Calculated properties

Al₂S₃ [R-3m], (0001) surface | r2SCAN+D4 | ionisation energy 7.19 eV
BaYFe₂O₅ [Pmma], (011) surface | DFT-r2SCAN | surface energy per unit area 0.92 J/m^2
U₂Ni₂₁B₆ [Fm-3m] | DFT-r2SCAN (remark: the magnetic order is undecided) | maximum local magnetic moment 0.48 μB | magnetisation μ_0M 0.03 T | absolute spin polarisation at the Fermi level 7 % | lowest energy among non-FM spin configurations, referenced to FM 2 meV per magnetic atom
GdICl₂ [C2/m] | DFT-HSE06 | theoretical smallest direct gap 4.60 eV
Ga2SeS [Pnma] | r2SCAN+D4 | net magnetization 0.00 μB per atom
La₂BiTe [I4₁/amd], (001) surface | r2SCAN+rVV10 | surface energy per unit area 0.61 J/m^2
Li₃MnCr₂O₆ [P-1] | r2SCAN+U | ρ 4.29 g cm⁻³ | energy relative to competing phases 13 meV atom⁻¹
Sr₃ZnGa₈(SeO₃)₁₆ [P1] | DFT-HSE06 | atomic volume 13.9 Å3/atom
MnCoAl2 [P4/mmm], (102) surface | RPBE (remark: on (102), next to Al and Mn) | dissociation barrier of adsorbed N₂ (RPBE) 1.24 eV | activation barrier E_a for dissociating gaseous N₂ on the surface, calculated with the RPBE functional 1.08 eV | RPBE dissociative adsorption energy of N₂ (adjacent fragments) -0.37 eV | E_TS for N₂ dissociation in RPBE 1.08 eV
Rb₃Ca₂F₇ [I4/mmm] | DFT-r2SCAN | elastic shear modulus 23 GPa | modulus of elasticity 58 GPa
Sc₅TaC₄ [C2/m] | r2SCAN+rVV10 | ρ 5.11 g cm⁻³ | energy relative to competing phases 0 meV atom⁻¹ | cohesive energy E_c 6.72 eV atom⁻¹ | density of states at the Fermi level 0.31 per eV per atom
Mg8Cd15SnS24 [P1], (010) surface | DFT-r2SCAN | surface energy per unit area 0.35 J/m^2